Calculated properties

formula  space group  case  experimental value  method  remark  result
Ga2Zn6O9  P-31m  (2-1-11) surface plane  -  r2SCAN  -  γ_surf 1.1 J/m²
Ta  Pmma  -  Ta (Im-3m): density 16.6 g/cm³ (bulk), cohesive energy 782 kJ/mol (atomisation enthalpy)  r2SCAN  -  calculated density 16.57 g/cc; E_hull (compound itself excluded from the hull) 51 meV per atom; cohesive energy 7.92 eV per atom; electronic density of states at the Fermi level N(EF) 1.12 per eV per atom
Mn2NiSi  F-43m  -  -  r2SCAN  -  theoretical electronic band gap 0.0 eV
GeSi4  I41/a  -  Si0.8Ge0.2 (alloy, amorphous): optical gap 1.62 eV (film, hydrogenated (a-Si1-xGex:H), glow discharge)  HSE06  -  theoretical direct band gap 1.85 eV; theoretical Eg (with SOC) 1.08 eV
Zr3SiO8  I-42m  -  -  derived from the study of a defect (r²SCAN, against HSE06's band edges), and from the study of self-trapping (r²SCAN, with the carrier's self-interaction removed)  -  energy cost of replacing a hole with a proton -1.18 eV
ZrMgF6  R-3  -  -  DD-r²SCANH with spin-orbit coupling  -  theoretical electronic band gap 13.5 eV
CuBaLiSiTe4  I-4  -  -  HSE06  -  enthalpy of formation -0.8 eV per atom
Li7Sr8Mg3Ga8Al14N31  P1  -  -  HSE06  -  theoretical electronic band gap 3.2 eV
MoMg2O4  P4122  (110) surface plane, on: anion  -  r²SCAN+U  -  H adsorption energy at an anion site -0.99 eV
Ga3In5Zn4S16  R-3m  -  -  r2SCAN  -  calculated density 4.52 g/cc; E_hull (compound itself excluded from the hull) 59 meV per atom; cohesive energy 3.42 eV per atom
Lu2C  R-3m  -  -  r²SCAN+D4  -  shear modulus μ 44 GPa; Young's modulus of elasticity 111 GPa
Al2Y2Si2As  R-3m  (01-18) surface plane  -  r²SCAN+rVV10  -  γ_surf 1.1 J/m²
AlNiY  Pnma  -  -  PBEsol  -  mean atomic volume 18 Å^3/atom
RuY12Ge8Si3  Amm2  (001) surface plane  -  r2SCAN  -  N2 adsorption energy ΔE_ads in the molecular state from r2SCAN -2.13 eV
Nb4AlC2  Cmcm  -  -  r2SCAN  -  shear modulus μ 114 GPa; Young's modulus of elasticity 291 GPa
SnGa3MgP5  C2221  -  -  derived from HSE06, and from the study of doping limits (r²SCAN, against HSE06's band edges)  -  doping-limit window width 0.47 eV
Ag3Po  Pmmn  (010) surface plane, slab: large  -  BEEF-vdW, on RPBE's structures  -  S adsorption energy (BEEF-vdW) -0.26 eV
NbMg2Na3O6  P6322  -  -  G0W0 with spin-orbit coupling  -  theoretical electronic band gap 6.3 eV
GeSi64  P-43m  -  -  r2SCAN  -  mean atomic volume 20 Å^3/atom
TlMg7RhSn15O40  P1  (120) surface  -  r2SCAN  may be polar  γ_surf 0.9 J/m²
LiMnPd14S16  C2  -  -  r2SCAN  -  calculated density 6.09 g/cc; E_hull (compound itself excluded from the hull) 44 meV per atom; cohesive energy 3.93 eV per atom
Sn3Au2PtNa3  P-62m  (10-10) surface plane, slab: large  -  the study of adsorption in HSE06 (starting from r²SCAN's structures)  -  H adsorption energy (HSE06) -0.08 eV; CH3 adsorption energy (HSE06) 0.77 eV; HSE06-calculated ΔE_H* − ΔE_CH3* -0.84 eV
V3Ba5O13  P-3  -  -  r²SCAN+U  -  theoretical electronic band gap 2.3 eV
Ti3Mg2Se8  P213  -  -  r²SCAN+rVV10  -  net spin moment 0.0 Bohr magnetons per atom
Rb13K4CuC18O18N18  C2  -  -  r2SCAN  -  net spin moment 0.0 Bohr magnetons per atom
Nb9Mo2C9  P-1  -  -  r2SCAN  -  shear modulus μ 164 GPa; Young's modulus of elasticity 401 GPa
SrLaSnSbO7  Imma  (011) surface  -  r2SCAN  -  γ_surf 1.5 J/m²
Ag14Li3HBr18  P31m  -  -  r²SCAN+D4  -  net spin moment 0.0 Bohr magnetons per atom
Ba7ZrB6O18  R-3  -  -  r²SCAN+rVV10  -  calculated density 4.92 g/cc; E_hull (compound itself excluded from the hull) -12 meV per atom; cohesive energy 6.60 eV per atom
NdLiS2  R-3m  -  -  r²SCAN+rVV10  -  shear modulus μ 27 GPa; Young's modulus of elasticity 69 GPa
Co9GeSi2  Pmmn  (001) surface plane, slab: large  -  RPBE  -  energy of oxygen adsorption with the revised Perdew–Burke–Ernzerhof (RPBE) functional 0.28 eV
Mg32TeSe25S6  P-6m2  -  -  HSE06  -  theoretical electronic band gap 3.3 eV